* wurtzite AlN with 16.7% Mg and 16.7% Zr on the cation sublattice, (0001) film at -2% biaxial strain, one quasi-random Al32Mg8Zr8N48 cell: DFT (PBEsol) (remark: not checked against measurements) static relative permittivity ε$_r$ normal to c at constant strain 9.95, ε$_{zz}$ (static, z ∥ c) at constant strain 12.69
* wurtzite AlN containing 8.33 at.% ytterbium relative to total cations, stress-free, one quasi-random Al44Yb4N48 cell: DFT (r2SCAN) static relative permittivity ε$_r$ normal to c at constant strain 8.25, ε$_{zz}$ (static, z ∥ c) at constant strain 10.03
* wurtzite GaN with 8.33% Mg and 8.33% Sn on the cation sublattice, stress-free, one quasi-random Ga40Mg4Sn4N48 cell: DFT (PBEsol) (remark: not checked against measurements) static relative permittivity ε$_r$ normal to c at constant strain 10.58, ε$_{zz}$ (static, z ∥ c) at constant strain 11.95
* wurtzite GaN with 16.7% Mg and 8.33% Nb on the cation sublattice, stress-free, one quasi-random Ga36Mg8Nb4N48 cell: DFT (r2SCAN) (remark: not checked against measurements) static relative permittivity ε$_r$ normal to c at constant strain 10.51, ε$_{zz}$ (static, z ∥ c) at constant strain 11.86